First-principles data

vacuum-separated Hf₀.₅Zr₀.₅O₂ (111) slab containing 5 cation planes and constructed from the nonpolar orthorhombic structure (space group Pbcn), indices for lattice parameters 4.9, 5.7 and 5.2 Å, cation planes alternately Hf and Zr, ε_biaxial = -1.5%, pristine surfaces | r2SCAN+rVV10 (remark: not checked against measurements; it may have no barrier to the lower form; only metastable) | magnitude of the in-plane relative cation–anion displacement in the middle of the slab 0.046 Å | polar cation shift u_⊥ w.r.t. anions (film center, toward the + face) 0.001 Å